Simulation summary

PBE run on face-centered cubic metallic rhodium finished: near-Fermi-level density of states (DOS, window half-width ≈ 0.4 eV) = 1.355 states/eV per atom
PBEsol run on AsB4PSb2 [R3m], 2:2 superlattice finished: density ρ = 5.366 g cm⁻³, ⟨d_NN⟩ = 2.072 angstrom, a-axis lattice constant = 3.499 angstrom, lattice parameter c = 68.76 angstrom, average nearest-neighbor distance around As (CN = 4) = 2.108 angstrom, average nearest-neighbor distance around P (CN = 4) = 2.062 angstrom